Ni on Si's site in 4H-SiC (space group P63mc) (4H polytype, hexagonal (h) Si site, charge -2, 2 unpaired electrons, no free-carrier scattering, averaged over directions) was studied in r2SCAN + T-matrix and Boltzmann transport (remark: this method missed its lab check on dopants that give free carriers; the defect's scattering is probably a little low; leaves out scattering by the defect's spin or reorientation; rough, as it's largely extrapolated to long waves), where its κ_lat(300 K) at a defect concentration of 1×10²¹ cm⁻³ equals 71.5 W m-1 K-1.

Within HSE06 (partly with r2SCAN force constants) + T-matrix and Boltzmann transport, a F interstitial (F_i) in α-gallium(III) oxide (space group #167) (charge state -1, free-carrier scattering neglected, defect concentration 1 × 10²⁰ cm⁻³, directionally averaged) (remark: the same calculation in r2SCAN missed its lab check on dopants that give free carriers; the defect's scattering is probably a little low) is found to have a κ_L (300 K, massless defect, IFC perturbation only) of 13.8 W m-1 K-1.